BaSrAgAs [F-43m, #216] by AM05 -> volume 29.6 Å³/atom